First-principles data

formula  symmetry  theory  result
Ca2Al2Sn2O9  Pbcn  r2SCAN meta-GGA  conduction-band effective mass along a 0.39 m₀; b-axis electron effective mass 0.39 m₀; me*[001] 0.45 m₀
SrAl2Ge2O8  P-3  r2SCAN meta-GGA  effective mass of electrons in the (001) plane 0.44 m₀; me*[001] 0.48 m₀
Cu₂As  P4/nmm, No. 129  r2SCAN meta-GGA  imaginary dielectric function ε2 (interband only) at 0.5 eV 44; imaginary dielectric function ε2 (interband only) at 0.75 eV 26; imaginary dielectric function ε2 (interband only) at 1 eV 19; imaginary dielectric function ε2 (interband only) at 1.25 eV 16; imaginary dielectric function ε2 (interband only) at 1.5 eV 11; imaginary dielectric function ε2 (interband only) at 2 eV 5.7
Ti₄CuZn₃  P4/mmm, No. 123  r2SCAN meta-GGA  maximum local spin magnetic moment μ_spin within a sphere 0.72 μ_B
Rh₆IrCu  P4/mmm, No. 123  r2SCAN meta-GGA  imaginary dielectric function ε2 (interband only) at 0.5 eV 213; imaginary dielectric function ε2 (interband only) at 0.75 eV 146; imaginary dielectric function ε2 (interband only) at 1 eV 126; imaginary dielectric function ε2 (interband only) at 1.25 eV 77; imaginary dielectric function ε2 (interband only) at 1.5 eV 50; imaginary dielectric function ε2 (interband only) at 2 eV 31
low-cristobalite aluminum orthophosphate  -  r2SCAN meta-GGA  single-crystal elastic constant C11 41.8 GPa; single-crystal elastic constant C12 5.0 GPa; single-crystal elastic constant C13 -4.7 GPa; single-crystal elastic constant C22 42.3 GPa; single-crystal elastic constant C23 -4.6 GPa; single-crystal elastic constant C33 37.0 GPa
La₂Sn  Pnma, No. 62  r2SCAN meta-GGA  free-carrier plasma frequency 1.79 eV; Fermi-surface rms average of vF 2.29 ×10⁵ m/s; product of resistivity and mean free path 38.0 ×10⁻¹⁶ Ω m²; smallest intraband plasma frequency 1.70 eV; maximum plasma frequency 1.90 eV; resistivity × MFP along the best axis 32.7 ×10⁻¹⁶ Ω m²
Ni₁₅Cu₄Zn  P4/mmm, No. 123  r2SCAN meta-GGA  magnetic moment 0.41 μB per atom
Y₄NS₃  Cmmm, No. 65  r2SCAN meta-GGA  modulus of rigidity (G) 69.8 GPa; E 172 GPa; Poisson coefficient 0.23; crystallographic density Dx 4.94 g/cm3; bulk modulus (K) 106 GPa; AU 0.57
Ti2Pd2InSb  I-42d  r2SCAN meta-GGA  pressure coefficient of the band gap dE_g/dP 5.3 meV/GPa; calculated band gap volume deformation potential -0.68 eV; calculated direct-gap volume deformation potential aV -0.68 eV; bulk modulus (K) 128 GPa
MgV₃O₇  Pnma, No. 62  r2SCAN+U  me*[001] 14 m₀; b-axis electron effective mass 19 m₀
Na₃Ag₃MgBr₈  R-3m, No. 166  r2SCAN + spin-orbit coupling  valence-band spin splitting Δv 0.00 meV; valence-band spin-splitting coefficient α 0.00 eV Å; conduction-band spin splitting 0.00 meV; conduction-band spin-splitting coefficient α 0.00 eV Å
terbium chromate(V)  I4₁22, No. 98  r2SCAN+U  5d-projected electron count per Tb site in the occupied bands 1.1; VBM-referenced center of mass of the occupied Tb 5d partial DOS -4.66 eV; 3d-projected electron count per Cr site in the occupied bands 3.9; VBM-referenced center of mass of the occupied Cr 3d partial DOS -4.98 eV; 2p-projected electron count per O site in the occupied bands 4.8; VBM-referenced center of mass of the occupied O 2p partial DOS -4.07 eV
C20H14CuO10  P-1  r2SCAN+rVV10 shifted to the HSE06 gap  refractive index for 589 nm light polarised at an angle of 10° to the b-axis 1.55; RI at 589 nm (vibration direction 34° from a) 1.86; n (λ = 589 nm, E at 30° to c) 2.13
SrFe₄Si₆  I-42m, No. 121  r2SCAN meta-GGA  maximum local spin magnetic moment μ_spin within a sphere 1.18 μ_B; energy by which the best altermagnetic configuration is favored over the best non-altermagnetic one -33 meV per magnetic atom
Cu₂AgAu₉  P4/mmm, No. 123  r2SCAN meta-GGA  N_3d(EF) of Cu in states/(eV·Cu atom) 0.072; N_4d(EF) of Ag in states/(eV·Ag atom) 0.033; N_5d(EF) of Au in states/(eV·Au atom) 0.097
Pd₁₅Cu₄Ag  P4/mmm, No. 123  r2SCAN meta-GGA  unscreened free-carrier plasma energy ħω_p 6.28 eV; lowest principal unscreened plasma frequency 6.07 eV; energy of the lowest plasmon mode 7.56 eV; −ε′/ε″ (633 nm) 0.70; solar absorptance of an opaque sample 27 %; T_lum (film thickness 10 nm) 24 %
NiRh₄  Immm, No. 71  r2SCAN meta-GGA  imaginary dielectric function ε2 (interband only) at 3 eV 16; imaginary dielectric function ε2 (interband only) at 5 eV 4.3
Cs₂Cu₂PuO₆  C2/m, No. 12  r2SCAN+U  5p-projected electron count per Cs site in the occupied bands 5.9; band center ε_5p − EF of occupied Cs states -7.76 eV; 3d-projected electron count per Cu site in the occupied bands 9.4; band center ε_3d − EF of occupied Cu states -3.18 eV; 6d-projected electron count per Pu site in the occupied bands 1.7; band center ε_6d − EF of occupied Pu states -4.31 eV
Sc₂MoMn₅B₂  P4/mbm, No. 127  r2SCAN meta-GGA  site-projected magnetic moment of Sc -0.35 μ_B; site-projected magnetic moment of Mo -1.24 μ_B; site-projected magnetic moment of B -0.26 μ_B
Ti₇Nb₃Ga₃Sb₃  P-62m, No. 189  r2SCAN meta-GGA  Ga quadrupolar coupling constant CQ (absolute value) 40.7 MHz; highest nuclear quadrupole resonance frequency of gallium 21.1 MHz; main component Vzz of the EFG tensor at Sb -12.7 ×10²¹ V/m²; Sb quadrupolar asymmetry parameter ηQ 0.46; Sb quadrupolar coupling constant CQ (absolute value) 167 MHz; highest nuclear quadrupole resonance frequency of antimony 48.1 MHz
Eu(OH)₂·H₂O  P2₁/m, No. 11  HSE06 hybrid DFT  calculated smallest valence-to-conduction band separation at the same k-point 1.74 eV
Ba₂LuIrO₆  Fm-3m, No. 225  r2SCAN meta-GGA  real part of the dielectric constant at a wavelength of 633 nm 5.9; imaginary part of the dielectric function at 633 nm 0.64
BaMg₉Zn₂  I4₁/amd, No. 141  r2SCAN meta-GGA  volume 23.6 Å^3/atom